| formula | symmetry | case | method | remark | result |
|---|---|---|---|---|---|
| Cs2MgZnTl2F8 | Amm2 | - | HSE06 | - | formation energy -2.7 eV/atom |
| potassium bromide KBr3 | No. 166 | (11-20) facet, 10.6 Å film | HISS | - | calculated Eg^dir 3.700 eV |
| Hf2TaRu | P4/mmm | - | MS1 | doubtful: it includes the strain energy of another functional's geometry | formation energy -0.3 eV/atom |
| Pd4AgSn intermetallic | - | thin film exposing the (100) face, about 8 Å thick (on the ordered crystal's own axes) | PBEsol | - | electron work function 4.6 eV |
| SrPtZn intermetallic | No. 187 | (11-20) facet, 6.5 Å film | r2SCAN | - | mean nearest-neighbor separation 2.694 angstrom; extent of the slab's atomic coordinates along the surface normal 4.275 angstrom; minimum nearest-neighbour distance 2.416 angstrom |
| Mo2SeS3 | - | sheet | SCAN | doubtful | ionization potential (IP) 6.2 eV |
| tungsten titanium molybdenum telluride W2TiMoTe8 | No. 1 | neutral tungsten vacancy (V_W), 24-atom cell, from the pure elements | r²SCAN+rVV10 | - | defect formation enthalpy ΔHf 2.6 eV |
| V5Mo | C2/m | (100) surface, 11.0 Å film | HSE06 | - | density of electronic states g(E) within roughly 0.2 eV on either side of the Fermi level 0.876 states/eV per atom |
| MgCN2 | No. 166 | tin substitutional on magnesium (Sn_Mg), 1 in 8 | HSE06 | - | a 3.357 angstrom; unit-cell edge length c 14.21 angstrom; mean dopant-site bond length (CN = 6) 2.443 angstrom; atomic volume change ΔΩ/Ω0 5.882 % |
| gold tin antimonide AuSnSb2 | No. 65 | (1 0 0) facet, 5.9 Å film | PBEsol | doubtful | density of electronic states g(E) within roughly 0.2 eV on either side of the Fermi level 0.487 states/eV per atom |
| NbW3Mo2 intermetallic | No. 123 | (1 0 1) facet, 12.0 Å film | PBEsol | - | density of electronic states g(E) within roughly 0.2 eV on either side of the Fermi level 0.662 states/eV per atom |
| bixbyite In2O3 | Ia-3 | Lu substituting for In (site 1 of 2), 1 in 16 | r2SCAN | - | substitution energy E_sub -4.7 eV |
| Ta4IrCo intermetallic | No. 124 | neutral tantalum vacancy (V_Ta), 24-atom cell | HISS | - | density of electronic states g(E) within roughly 0.4 eV on either side of the Fermi level 0.578 states/eV per atom |
| In4Ga3P3As4 | Cm | neutral P-on-Ga antisite (site 1 of 3), 42-atom cell, from the pure elements | vdW-DF-C09 | doubtful: it includes the strain energy of another functional's geometry | defect formation enthalpy ΔHf 2.2 eV |
| ScZrZn2 intermetallic | - | thin film exposing the (010) face, about 14 Å thick ({110} on the underlying cubic axes), with Y for the outermost Sc | HSE06 | - | calculated energy band gap 0.0 eV |
| Fe9Co2Pt intermetallic | No. 123 | - | SCAN+rVV10 | - | density of electronic states g(E) within roughly 0.4 eV on either side of the Fermi level 0.475 states/eV per atom; degree of spin polarisation around EF -42.03 %; maximum site-projected spin moment 2.938 μB |